Calculated properties

Task: estimate the r2SCAN+rVV10 result for a gain peak (mostly the symmetric C-H stretch of CH3 bonded to In) in the infrared difference spectrum (after less before, reacting groups only, field normal to the surface, 20 cm-1 line width) of the step InMe3 → InMe2* + Me* on clean Mo(110) (supercell cross-section 1.1 nm²) (remark: such values missed their lab check in r2SCAN+rVV10; the product may have lower forms).
Answer: harmonic vibrational wavenumber ν̃ 3029 cm^-1

Q: What does rev-vdW-DF2 give for F at a subsurface interstitial site of Si-terminated TaSi₂(101̄2) (F coverage 9.8 atoms/nm² (10 per cell), most weakly bound atom at its most stable subsurface site within 2.15 Å of the surface, the rest staying adsorbed) (remark: the layer reconstructs the surface, and other reconstructions may be lower; metastable, as a structure with a displaced host atom lies over 1 eV lower)?
A: The maximum displacement d_max of any host atom in response to all F in the supercell is 1.65 Å and the host deformation energy E_def (per cell, all F atoms combined) is 5.47 eV.

Q: What does r²SCAN give for TaAl₃ [I4/mmm] (D0_22, (001)[010] shear superposed on 8 GPa hydrostatic pressure, other stresses relaxed, stress and strain counted from the hydrostatically loaded cell)?
A: The τ_true at shear strain γ = 21% is 21.7 GPa.

Task: estimate the PBE0-D3(BJ)//ωB97X-D3(BJ) result for the gas-phase dissociative ionization e⁻ + YEt2(NH2) → YEt2⁺ + NH2 + 2 e⁻ (remark: not checked against measurements).
Answer: 0 K thermochemical threshold energy 9.24 eV

Task: estimate the HSE06-D3(BJ)//r2SCAN+rVV10 result for a neutral Y atom on In's site in clean InN(0001)-(2×2) with In adatoms (periodic surface cell, 1.30 nm²) (remark: r2SCAN+rVV10 missed its lab check; its electronic state is in doubt).
Answer: E_seg(5→adatom) (negative = favourable) 3.34 eV, segregation energy from the fifth atomic layer to an adatom-bearing site in the top atomic layer (negative if favorable) 0.14 eV, segregation energy E(threefold top-layer site) − E(atomic layer 5) -0.17 eV and segregation energy from the fifth to the third atomic layer (negative if favorable) -0.06 eV

Q: What does CCSD(T)//ωB97X-D3(BJ) give for gaseous Mo(PH3) (name: (phosphine)molybdenum) (remark: not checked against measurements)?
A: The VDE of the anion (dissociated into weakly bound fragments) is 0.78 eV.

Task: estimate the r2SCAN+rVV10//rev-vdW-DF2 result for the O-transfer step from adsorbed CCHCH₂CHCCHCO to the Pt(111) surface, CCHCH₂CHCCHCO* → CCHCH₂CHCCHC* + O* (remark: not checked against measurements).
Answer: Δ_rE for separately adsorbed species 0.91 eV

Q: What does HISS give for near-interface V_Al, Si₃N₄ on the polar faces of Al₀.₂₅Ga₀.₇₅N (3.9 Å into the Al0.25Ga0.75N from interface 2, the N face, (000-1), of Al0.25Ga0.75N against Si3N4, at a site bonded to 4 N, Fermi level at the VBM of Al0.25Ga0.75N, against fcc Al) (remark: one site in one model; a hybrid's energy for a metal is a doubtful reference; not checked against measurements)?
A: The ΔH_f (q = +1) is 8.17 eV, the ΔH_f (q = 0) is 9.59 eV and the ΔH_f (q = -1) is 11.61 eV.

Task: estimate the DD-RSH-CAM result for Ca_Al in Ga₃AlP₄ [P4̄3m] (ordered alloy) (remark: not converged with the cell's size; this method missed its lab check on levels).
Answer: ZPL position for electron capture by a center of charge 0 1.98 eV, relaxation energy E_rel (electron capture, initial charge 0) 0.24 eV, mean energy of the phonons coupled to electron capture by a center of charge 0 27 meV, Huang–Rhys factor S (lower bound, electron capture, q = 0) 9.1, classical barrier for nonradiative electron capture in the 0 charge state 3.17 eV and peak photon energy emitted if electron capture by the 0 charge state is radiative 1.74 eV

Task: estimate the r²SCAN result for TiAl [P4/mmm] (L1₀, uniaxial compressive stress along [110], all other stress components zero) (remark: past the first instability in r2SCAN).
Answer: elastic strain energy per atom under a compressive strain of 26% 1186.1 meV/atom, elastic strain energy per atom under a compressive strain of 28% 1477.7 meV/atom and elastic strain energy per atom under a compressive strain of 30% 1837.6 meV/atom

Task: estimate the HSE06 on r2SCAN geometries result for a Ga atom (bonded to 4 O at 1.80 to 1.89 Å) in a-Ga-Zn-O (cation ratio Ga:Zn = 2:1) (defect-free quenched configuration #5) (remark: such values missed their lab check; a learned potential made the glass; the sign means little, as η is near 1).
Answer: nuclear quadrupole coupling constant C_Q of ⁷¹Ga -16.6 MHz

Q: What does HSE give for a Ga_Al-Vac_O pair in θ-Al₂O₃ [C2/m] (charge -1, spin 1/2, on the Al site with 4 O at a mean 1.77 Å and the O site with 3 Al at a mean 1.79 Å, about C1 symmetry, nucleus: O with 3 Al at 1.75 to 1.86 Å, 3.37 Å from the atom with the most spin)?
A: The smallest-magnitude principal value of the ¹⁷O hyperfine tensor is -32.3 MHz, the ¹⁷O HFC principal value A_ii (second largest in magnitude) is -32.8 MHz, the principal component of A(¹⁷O) with the largest absolute value is -39.6 MHz and the core-polarization contribution to the ¹⁷O isotropic hyperfine coupling constant is 0.99 MHz.

Q: What does r2SCAN+rVV10 give for one Xe atom in non-crystalline TiSi₂O₆ (static, min.-energy site, 1 cell, d(center–nearest atom) = 3.15 Å in pristine glass, min. contact d(Xe···O) = 3.36 Å) (remark: a learned potential made the glass; bonds of the glass change)?
A: The net Bader charge of the xenon atom is 0.04 e, the displacement of the most displaced atom of the amorphous host is 0.69 Å, the strain energy E_strain of the host glass is 0.09 eV and the strain energy remaining after removal of the gas is 0.08 eV.

Task: estimate the r2SCAN+rVV10 result for zinc blende ZnS with Ca on 25% of the cation sites (stress-free, one quasi-random Zn36Ca12S48 cell).
Answer: mean q_B(Zn) 0.96 e, mean q_B(Ca) 1.51 e and mean q_B(S) -1.10 e

Task: estimate the r2SCAN+rVV10 result for the reaction SbH3(g) → SbH2* + H* (dissociative adsorption) at the two atoms of one dimer (bare Ge and bare Ge) on clean Ge(001)-(2×1) surface (periodic surface cell, 2.56 nm²).
Answer: R(Sb-Ge) in the transition-state geometry, new bond 2.66 Å, R(H-Ge) in the transition-state geometry, new bond 2.09 Å, TS bond length of the Sb–H bond that is cleaved 1.86 Å and lower bound on the imaginary mode frequency at the first-order saddle point 751 cm^-1

Q: What does RPBE on r2SCAN geometries give for vacancy-assisted silver migration in TaN [P6̄2m] (substitutional on the Ta site, paired with V_Ta) (remark: the same calculation in r2SCAN missed its lab check; may not be converged with the cell's size)?
A: The extrinsic diffusion activation energy (fixed vacancy concentration) is 3.92 eV.

Q: What does r2SCAN molecular dynamics give for one impact of a neutral 25 eV Cl atom on isolated graphene monolayer (incidence along the surface normal, lateral distance 1.10 Å to one C at the top and 1.11 Å to another C at the top, slab temperature 0 K) (remark: not checked against measurements; one trajectory, not a mean)?
A: The number of broken bonds remaining in the slab is 0.00.

Q: What does HSE give for H_i near the SiO₂/Si₀.₇₅Ge₀.₂₅(110) interface, Si₀.₇₅Ge₀.₂₅ coherently strained to Si (2.2 Å from interface 1 inside Si₀.₇₅Ge₀.₂₅, charge-dependent bonding: 2 Si at +1, 1 Si at -1) (remark: one site in one model; shallow levels aren't counted)?
A: The charge state with minimum formation energy at the Si₀.₇₅Ge₀.₂₅ VBM is 1 e and the charge state with the lowest formation energy for E_F at the CBM of Si₀.₇₅Ge₀.₂₅ is -1 e.

Task: estimate the DD-PBE0 on HSE06 geometries result for a Cl_O-Ga_Zr pair in monoclinic ZrO₂ [P2₁/c] (charge +1, spin 1/2, on the O site with 3 Zr at a mean 2.09 Å, about C1 symmetry, nucleus: Zr with 7 O at 2.05 to 2.30 Å, 2.05 Å from the atom with the most spin) (remark: this charge is never the stable one; the isotropic part is numerically unsure by about 3 MHz; the isotropic part lacks core polarization).
Answer: ⁹¹Zr Fermi contact term A_iso 12.1 MHz

Q: What does optB88-vdW//rev-vdW-DF2 give for the reaction Al(CH3)2Cl* → Al(CH3)2* + Cl* on Al/Ni-terminated NiAl(110) precovered with 3.2 PF3 per nm² (0.94 nm² cell) (remark: the same calculation in rev-vdW-DF2 missed its lab check on clean surfaces' barriers; it may split as it lands; no saddle was found on the path)?
A: The ΔE_max of the proposed path vs. adsorbed reactant is 0.18 eV.

Q: What does LAK on r2SCAN geometries give for a Ga atom (bonded to 5 O; 3.61 Å from the defect) at an O vacancy holding one H (charge -1; as H on metal; the missing O was bonded to 3 Ga; nearest metals Ga at 1.7 Å, Ga at 1.9 Å, Ga at 2.1 Å, Ga at 3.1 Å and Ga at 3.3 Å) in amorphous Ga₂O₃ (a-Ga₂O₃) (remark: such values missed their lab check; a learned potential made the glass; metals trap two of the electrons; includes a lasting rearrangement of the glass)?
A: The nuclear quadrupole coupling constant C_Q of ⁷¹Ga is -14.4 MHz.

Q: What does r2SCAN+rVV10 give for the etch step (*O)2SiF2 + HF(g) + NH3(g) → (*O)SiF3 + *OH + NH3(g) (HF breaking the Si-O back bond, with NH3 as the proton's relay; once the site has reacted with 2 HF) on α-quartz SiO₂(0001) (bare, siloxane-bridged surface, no silanols) (supercell cross-section 1.44 nm²)?
A: The Δμ_⊥ per cell (outward positive, post-step minus pre-step surface, any gas product gone) is 0.10 e Å.

Task: estimate the HSE06 ΔSCF on r2SCAN geometries result for a Cl_O-N_O pair in Cu₂O [Pn3̄m] (charge 0, atom: Cu with 1 O at 1.88 Å, 1 N at 1.89 Å, 5 Cu at 2.43 to 2.48 Å and 1 Cl at 2.80 Å, part of the defect) (remark: such values missed their lab check, which had only other elements).
Answer: Cu 2p BE shift vs. pristine crystal 0.00 eV

Task: estimate the r²SCAN result for S substituting for Si at the coincidence interface of B20 CoSi(001) with bcc Ta(110) (substituting on the most compressed Si site, one solute atom per 1.15 nm², matched at 6:15 surface cells, rotated by 1°, Ta strained by 2.7% and -3.2%) (remark: not checked against measurements; an idealized interface, with no sites tried inside the Ta; r2SCAN probably overstates its magnetism; the host has moments that may be an artifact; the interface was relaxed in a higher electronic state).
Answer: bulk-to-segregation-site energy difference for the solute, substitutional in bulk CoSi as reference (negative = exothermic segregation) -0.46 eV

Task: estimate the ωB97X-D3(BJ) result for gaseous Pt(OH)(hfac)⁺ (doublet, cation of: (hexafluoroacetylacetonato)(hydroxo)platinum).
Answer: center-to-ligand d_min(Pt–O) 1.845 Å, longest centre–ligand distance r_max(Pt–O) 1.943 Å, smallest O–Pt–O bond angle 94 ° and largest angle subtended at Pt by two O atoms 171 °

Q: What does r2SCAN+rVV10 give for a free-standing (111) film of 6 cation layers cut from monoclinic (P21/c) HfO2 (bare, doped with 2 La for Hf and 1 O vacancy per 49 Å² cell, dopants in the middle layers) (remark: not checked against measurements; the k-mesh can miss a band edge)?
A: The ionization potential (IP) at the face with the higher vacuum level is 7.19 eV, the surface ionization potential on the side where the vacuum level lies lower is 7.08 eV, the electron affinity E_ea of the termination with the higher vacuum energy is 2.75 eV, the χ (surface with lower E_vac) is 2.64 eV and the calculated VBM–CBM gap (counting any surface states) is 4.44 eV.

Q: What does r2SCAN ΔSCF on r2SCAN+rVV10 geometries give for a Cl atom (bonded to Mo) of intact adsorbed MoO2Cl2 on bare (100)-oriented silicon surface with asymmetric dimers in a primitive (2×2) pattern (at a coverage of 0.85/nm²) (remark: not checked against measurements; at best metastable, as a reacted form is lower; less sure, as electrons probably drifted into a level that the hole pulls down)?
A: The Cl 2p3/2 binding energy minus that of Cl bonded to Mo in gaseous MoO₂Cl₂ is -2.54 eV and the Cl 2p3/2 BE shift due to final-state effects, referenced to Cl bound to Mo in MoO₂Cl₂ vapor is -2.16 eV.

Task: estimate the r2SCAN+rVV10 result for the etch step *Ti + *OH + HCl(g) → *Ti-Cl + H2O(g) (HCl turning OH into H2O) on hydroxylated anatase TiO₂(001) surface with 4.7 terminal OH per square nanometre (1.28 nm^2 surface supercell) (remark: not checked against measurements).
Answer: adsorption energy of the reactant in the initial state, negative when bound -0.53 eV, ΔE_r from isolated reactants to desorbed products 1.08 eV and energy of the adsorbed products relative to the separated reactants, before desorption -0.56 eV

Q: What does DD-PBE0 give for fluorine interstitial defect in amorphous In-Ga-Zn oxide of metal composition In:Ga:Zn = 1:1:4 (remark: a learned potential made the glass; not checked against measurements; a lower hop is often missed; one hop doesn't show how mobile it is)?
A: The site-to-site standard deviation of the lowest single-hop migration barrier of F in charge state -1 is 0.32 eV.

Q: What does LAK + defect scattering theory give for a Cᵢ-Vac_Nb pair in Nb [Im3̄m]?
A: The dilute-limit defect resistivity per at.% is 8.91 μΩ cm per at.%.

Q: What does r²SCAN give for a Zn atom (bonded to 4 O; 3.64 Å from the defect) at an O vacancy (charge 0; the missing O was bonded to 1 In, 1 Ga and 1 Zn; nearest metals In at 1.8 Å, Ga at 2.5 Å, Zn at 2.6 Å, Zn at 2.7 Å and In at 3.3 Å) in amorphous mixed oxide of indium, gallium and zinc in the atomic proportions 3:2:1 (remark: not checked against measurements; a learned potential made the glass; it may ionize in a larger cell; with the core hole its sign may differ)?
A: The initial-state chemical shift of the Zn 1s binding energy from its mean in the defect-free film is 0.21 eV and the Zn 1s BE shift (initial state only, same atom, defective minus pristine) is 0.04 eV.

Task: estimate the r2SCAN ΔSCF result for Mg on Hf's site next to interstitial Cu in monoclinic HfO2 [P21/c] (charge -3, atom: Mg with 7 O at 2.08 to 2.55 Å and 1 Cu at 2.53 Å, part of the defect) (remark: such values missed their lab check, which had only other elements; the frozen core may make Mg's shifts 10 to 20% too large).
Answer: Mg 2p core-level binding energy shift relative to substitutional Mg on the Hf site in charge state -2 -0.01 eV, Mg 2p BE shift due to initial-state effects, relative to the Mg-on-Hf defect at q = -2 0.12 eV and final-state contribution to the Mg 2p core-level shift relative to Mg on the Hf site in charge state -2 -0.13 eV